Calculated properties

PBEsol gives Ac2Sc4O8IBr (space group I4/mmm) an energy of formation of -3.1 eV/atom. r²SCAN+SOC gives orthorhombic La4Au3Ge (space group Pmm2, no. 25) an energy of formation of -0.9 eV/atom. r2SCAN gives monoclinic NaTlAs (space group C2/m, no. 12) an energy of formation of -0.3 eV/atom. PET-OMat-S (machine-learned potential) gives orthorhombic Nb6WFe (space group Amm2, no. 38) an energy of formation of 0.0 eV/atom. PBE+U gives monoclinic Ca3YCr4O12 (space group Pm, no. 6) an energy of formation of -2.8 eV/atom. r2SCAN predicts that tetragonal RbAgHgSe2 (space group I-4m2, no. 119) has an energy of formation of -0.6 eV/atom. HSE06 predicts that monoclinic Cd3AsCl3 (space group Pm, no. 6) has an energy of formation of -0.9 eV/atom. PET-OMat-S (machine-learned potential) gives Mg3ZnIn2P2N8 (space group P1) an energy of formation of -0.6 eV/atom. PBEsol gives tetragonal Zr2TiZn3 (space group P4/mmm, no. 123) an energy of formation of -0.3 eV/atom. MS-B86bl predicts that hexagonal TaVGe (space group P-62m, no. 189) (remark: doubtful: it includes the strain energy of another functional's geometry) has an energy of formation of -0.4 eV/atom. r²SCAN+rVV10+SOC predicts that trigonal Sr2In6Pb (space group P-3m1, no. 164) has an energy of formation of -0.4 eV/atom. PET-OMat-S (machine-learned potential) gives FeCoPt4Ni4 (space group P4mm) an energy of formation of -0.1 eV/atom. optB88-vdW gives orthorhombic TiRhCu2Ni2 (space group Imm2, no. 44) (remark: doubtful: it includes the strain energy of another functional's geometry) an energy of formation of -0.2 eV/atom. PBEsol+D3(BJ) predicts that orthorhombic Ca3PSb (space group Pmmn, no. 59) (remark: doubtful: it includes the strain energy of another functional's geometry) has an energy of formation of -1.1 eV/atom. rVV10 predicts that orthorhombic SnFeH (space group Pmma, no. 51) has an energy of formation of 0.4 eV/atom. HSE06 gives rhombohedral SnGe3S4 (space group R-3m, no. 166) (remark: doubtful: it includes the strain energy of another functional's geometry) an energy of formation of -0.1 eV/atom.